Crystal & Space group & System & Functional & Theoretical lowest direct band-gap energy E_dir [eV] \\
\hline
LaPtBi (lanthanum platinum bismuthide) & #186 & (11-20)-oriented surface, film 4.7 angstroms in thickness & HSE06 hybrid DFT & 0.659 \\
Ba3MgGe2 & Ibam & - & LAK & 0.352 \\